Computed values

compound, space group, system, observed, theory, remark, result
monoclinic SiB2O5, C2, -, -, DFT (r2SCAN), -, formation energy -2.65 eV atom⁻¹
trigonal LiSiS, P-3m1, -, -, hybrid DFT (HSE06), -, calculated min. direct gap 1.53 eV
orthorhombic NaGaTe2, Pmc2_1, -, -, DD-r2SCANH with spin-orbit coupling, -, DD-r²SCANH Eg(min. direct) − Eg(fundamental) 0.00 eV
Bi4Ta6Nb12O13, P4mm, (001) surface, -, DFT (r2SCAN), -, E_surf 0.34 J/m^2
monoclinic NaSbSe2, C2/c, (221) surface plane, -, DFT (r2SCAN), -, E_surf 0.23 J/m^2
hexagonal TiWC2, P6_3/mmc, spin-orbit: if heavy, -, "the Boltzmann equation for a metal (r2SCAN, scaled by Ziman's formula, with PBEsol's spin-orbit correction)", -, "r2SCAN Ziman electron-phonon resistivity at 77 K, SOC-corrected where applicable 2.32 micro-ohm cm"
trigonal LiTaFe2Si2, P-3m1, -, -, DFT (r2SCAN), -, G-modulus 75 GPa; elastic modulus 175 GPa
rhombohedral SrPt4As6, R-3, temperature: 300, -, Boltzmann equation in r2SCAN, -, "orientation-averaged phonon thermal conductivity at 300 K from r²SCAN Boltzmann transport calculations 11.72 W m⁻¹ K⁻¹; lowest principal lattice thermal conductivity at 300 K from the phonon Boltzmann equation with r2SCAN force constants 10.44 W m⁻¹ K⁻¹; lattice thermal conductivity anisotropy ratio κ_max/κ_min at 300 K (BTE, r2SCAN) 1.37; average phonon broadening relative to mode frequency at 300 K from the BTE with the r2SCAN functional 0.45 %; relative coherence contribution to the lattice thermal conductivity at 300 K (BTE, r2SCAN) 0.83 %"
monoclinic AgCdInS3, Cm, -, -, "strained cells' levels (r2SCAN, without spin-orbit coupling)", -, deformation potential constant E1 for electrons 4.1 eV
trigonal LiCa3Mg5P5S, P3m1, "gap: G0W0, wavelength: 589, thickness: 500", -, "r2SCAN with independent particles and G0W0's gap, where absorption reaches 1 per μm", "by direct transitions alone, 2.11 eV above the indirect gap", absorption onset (α = 1 μm⁻¹) 3.73 eV
orthorhombic RbXeF5, Pnma, -, -, r2SCAN+rVV10, -, magnetic moment 0.00 μ_B/atom
hexagonal Mg2TiB6, P6/mmm, spin-orbit: if heavy, -, r2SCAN with the coupling to phonons, -, "r2SCAN electronic specific heat coefficient γ, including any spin-orbit correction 5.54 mJ/(mol K²)"
Hg3Te2I2, I213, -, -, r2SCAN+rVV10, -, magnetic moment 0.00 μ_B/atom
trigonal CuBe3GaO5, P3m1, -, -, DFT (r2SCAN), -, static dielectric constant κ 8.9
beta-SbO2, C2/c, -, "SbO2 (cervantite, Pna21): density 6.64 g/cm³; SbO2 (phase not stated): cohesive energy 4.1853 eV per atom (0 K)", r2SCAN+rVV10, -, density 6.72 g/cm3; signed distance to the hull of all other phases (positive above) -92 meV/atom; cohesion energy 4.40 eV atom⁻¹
trigonal CaAlZr6N8, P3m1, -, -, DFT (r2SCAN), -, bulk modulus B0 226 GPa